First-principles data

PBEsol on HSE06 geometries run on diamond cubic Si, substitutional gold dopant (Au_Si), charge +1, spin 1, about Cs symmetry, nucleus: Si with 4 Si at 2.35 to 2.36 Å, 5.95 Å from the atom with the most spin, mean of 2 alike (remark: the ground state is unsure) finished: atomic spin population (Voronoi partitioning) = 0.028 electrons